DFT results

[DFT (r2SCAN)] La2PdAu (P21/m): elastic modulus c11 = 82.6 GPa, elastic modulus c12 = 70.9 GPa, elastic modulus c13 = 60.4 GPa, elastic modulus c22 = 85.7 GPa, elastic modulus c23 = 57.5 GPa, elastic modulus c33 = 82.9 GPa
[DFT (r2SCAN)] MgSe2 (Pnnm): elastic modulus c11 = 120 GPa, elastic modulus c12 = 33.7 GPa, elastic modulus c13 = 27.1 GPa, elastic modulus c22 = 101 GPa, elastic modulus c23 = 33.7 GPa, elastic modulus c33 = 78.6 GPa
[DFT (r2SCAN)] Ca4 Ga3 Pd1 (Pmm2, #25): elastic modulus c44 = 23.3 GPa, elastic modulus c55 = 24.7 GPa, elastic modulus c66 = 32.6 GPa
[DFT (r2SCAN)] FeHC₅O₄ (C2/m, #12): elastic modulus c11 = 48.7 GPa, elastic modulus c12 = 22.5 GPa, elastic modulus c13 = 36.9 GPa, elastic modulus c22 = 255 GPa, elastic modulus c23 = 93.5 GPa, elastic modulus c33 = 148 GPa
[DFT (r2SCAN)] Sr3Ga2TaO9 (P-3m1): elastic modulus c11 = 292 GPa, elastic modulus c12 = 112 GPa, elastic modulus c13 = 112 GPa, elastic modulus c33 = 299 GPa, elastic modulus c44 = 90.1 GPa, elastic modulus c14 = 2.0 GPa
[r²SCAN+rVV10] C30H22Co2N4O10 (P-1): elastic modulus c11 = 47.6 GPa, elastic modulus c12 = 25.1 GPa, elastic modulus c13 = 53.7 GPa, elastic modulus c22 = 30.1 GPa, elastic modulus c23 = 39.1 GPa, elastic modulus c33 = 137 GPa
[r²SCAN+rVV10] C₈H₄KNO₂ (potassium phthalimide) (P2₁/c, #14): elastic modulus c44 = 12.9 GPa, elastic modulus c55 = 9.3 GPa, elastic modulus c66 = 4.4 GPa, elastic modulus c15 = -0.8 GPa, elastic modulus c25 = -1.5 GPa, elastic modulus c35 = 8.0 GPa
[r²SCAN+rVV10] ordered Cs₀.₃₇₅Rb₀.₆₂₅H (R3̄m, #166): elastic modulus c11 = 21.9 GPa, elastic modulus c12 = 5.6 GPa, elastic modulus c13 = 8.1 GPa, elastic modulus c33 = 19.8 GPa, elastic modulus c44 = 10.9 GPa, elastic modulus c14 = -3.7 GPa
[DFT (r2SCAN)] La1 O3 (Cmcm, #63): elastic modulus c44 = 56.2 GPa, elastic modulus c55 = 65.4 GPa, elastic modulus c66 = 12.0 GPa
[DFT (r2SCAN)] B2 Fe2 Y1 (I4/mmm, #139): elastic modulus c11 = 250 GPa, elastic modulus c12 = 191 GPa, elastic modulus c13 = 73.2 GPa, elastic modulus c33 = 174 GPa, elastic modulus c44 = 117 GPa, elastic modulus c66 = 169 GPa
[r²SCAN+rVV10] Cu2MgSiTe3S (Cm): elastic modulus c44 = 33.2 GPa, elastic modulus c55 = 33.8 GPa, elastic modulus c66 = 15.6 GPa, elastic modulus c15 = -0.2 GPa, elastic modulus c25 = 0.0 GPa, elastic modulus c35 = -1.2 GPa
[DFT (r2SCAN)] Cu1 Mg2 O8 V2 (P2₁/c, #14): elastic modulus c44 = 66.0 GPa, elastic modulus c55 = 68.8 GPa, elastic modulus c66 = 64.1 GPa, elastic modulus c15 = 1.6 GPa, elastic modulus c25 = -0.9 GPa, elastic modulus c35 = -3.5 GPa
[r²SCAN+rVV10] C₅H₈ClN₃ (C2/m, #12): elastic modulus c46 = -1.1 GPa
[r²SCAN+rVV10] Ge1 In1 S4 Y1 (P2₁, #4): elastic modulus c44 = 12.0 GPa, elastic modulus c55 = 14.2 GPa, elastic modulus c66 = 17.1 GPa, elastic modulus c15 = -10.4 GPa, elastic modulus c25 = 1.9 GPa, elastic modulus c35 = 1.6 GPa
[DFT (r2SCAN)] Ge1 Ni2 Sr1 (R3̄m, #166): elastic modulus c11 = 195 GPa, elastic modulus c12 = 76.3 GPa, elastic modulus c13 = 25.3 GPa, elastic modulus c33 = 121 GPa, elastic modulus c44 = 15.9 GPa, elastic modulus c14 = 0.6 GPa
[DFT (r2SCAN)] K2 Mo1 O3 S1 (C2/m, #12): elastic modulus c44 = 4.5 GPa, elastic modulus c55 = 16.1 GPa, elastic modulus c66 = 4.1 GPa, elastic modulus c15 = 0.7 GPa, elastic modulus c25 = 2.7 GPa, elastic modulus c35 = 9.1 GPa
[DFT (r2SCAN)] TeO3 (Pnna): elastic modulus c44 = 63.2 GPa, elastic modulus c55 = 61.5 GPa, elastic modulus c66 = 22.1 GPa
[DFT (r2SCAN)] Ga2 Ti3 Zn1 (P4/mmm, #123): elastic modulus c11 = 221 GPa, elastic modulus c12 = 53.5 GPa, elastic modulus c13 = 92.9 GPa, elastic modulus c33 = 176 GPa, elastic modulus c44 = 112 GPa, elastic modulus c66 = 47.8 GPa
[DFT (r2SCAN)] As1 Sc6 Se2 Te3 (C2/m, #12): elastic modulus c11 = 129 GPa, elastic modulus c12 = 43.7 GPa, elastic modulus c13 = 52.1 GPa, elastic modulus c22 = 127 GPa, elastic modulus c23 = 52.8 GPa, elastic modulus c33 = 126 GPa
[DFT (r2SCAN)] Ag5 Ca1 (P6/mmm, #191): elastic modulus c11 = 110 GPa, elastic modulus c12 = 54.4 GPa, elastic modulus c13 = 56.1 GPa, elastic modulus c33 = 141 GPa, elastic modulus c44 = 26.1 GPa
[r²SCAN+U] Ca1 Fe1 O12 P4 (C2/c, #15): elastic modulus c44 = 60.1 GPa, elastic modulus c55 = 30.0 GPa, elastic modulus c66 = 26.8 GPa, elastic modulus c15 = 8.5 GPa, elastic modulus c25 = -8.9 GPa, elastic modulus c35 = -8.8 GPa
[DFT (r2SCAN)] Ba3 Cu2 Rh4 (C2/m, #12): elastic modulus c11 = 100 GPa, elastic modulus c12 = 31.4 GPa, elastic modulus c13 = 44.7 GPa, elastic modulus c22 = 138 GPa, elastic modulus c23 = 55.5 GPa, elastic modulus c33 = 123 GPa
[DFT (r2SCAN)] Ag2 Nb4 O11 (R3c, #161) (remark: elastically unstable): elastic modulus c11 = 203 GPa, elastic modulus c12 = 209 GPa, elastic modulus c13 = 95.4 GPa, elastic modulus c33 = 222 GPa, elastic modulus c44 = 13.4 GPa, elastic modulus c14 = 14.1 GPa
[DFT (r2SCAN)] BiCuOS (C2221): elastic modulus c11 = 115 GPa, elastic modulus c12 = 33.7 GPa, elastic modulus c13 = 35.9 GPa, elastic modulus c22 = 107 GPa, elastic modulus c23 = 29.4 GPa, elastic modulus c33 = 107 GPa
[r²SCAN+rVV10] CaZrBi (P4/nmm): elastic modulus c11 = 102 GPa, elastic modulus c12 = 57.6 GPa, elastic modulus c13 = 29.1 GPa, elastic modulus c33 = 112 GPa, elastic modulus c44 = 33.1 GPa, elastic modulus c66 = 53.5 GPa
[DFT (r2SCAN)] ordered Ba₀.₅Sr₁.₅Mg (P4mm, #99): elastic modulus c11 = 26.3 GPa, elastic modulus c12 = 8.1 GPa, elastic modulus c13 = 11.7 GPa, elastic modulus c33 = 22.2 GPa, elastic modulus c44 = 12.8 GPa, elastic modulus c66 = 14.0 GPa
[DFT (r2SCAN)] La6 Sc1 Zn2 (C2/m, #12): elastic modulus c46 = -0.3 GPa
[DFT (r2SCAN)] Cu3 S4 Ti1 (I4̄2m, #121): elastic modulus c11 = 97.2 GPa, elastic modulus c12 = 77.9 GPa, elastic modulus c13 = 78.6 GPa, elastic modulus c33 = 102 GPa, elastic modulus c44 = 18.4 GPa, elastic modulus c66 = 20.0 GPa
[r²SCAN+U] Cr3 Mn3 O8 (C2/m, #12): elastic modulus c46 = 19.6 GPa
[DFT (r2SCAN)] La2 Li1 O6 Ru1 (P2₁/c, #14): elastic modulus c44 = 76.5 GPa, elastic modulus c55 = 69.9 GPa, elastic modulus c66 = 60.2 GPa, elastic modulus c15 = 4.8 GPa, elastic modulus c25 = -2.6 GPa, elastic modulus c35 = -1.9 GPa
[DFT (r2SCAN)] Al2 Mg1 Si2 (P3̄m1, #164): elastic modulus c11 = 151 GPa, elastic modulus c12 = 53.8 GPa, elastic modulus c13 = 31.6 GPa, elastic modulus c33 = 108 GPa, elastic modulus c44 = 29.6 GPa, elastic modulus c14 = 4.0 GPa
[DFT (r2SCAN)] PrNiC2 (Amm2): elastic modulus c44 = 122 GPa, elastic modulus c55 = 91.5 GPa, elastic modulus c66 = 76.2 GPa